Simulation summary

crystal	symmetry	method	average DOS within approximately ±0.4 eV of the Fermi level [states/eV per atom]
VPd12Ag3	P4/mmm	MS-PBEl	0.939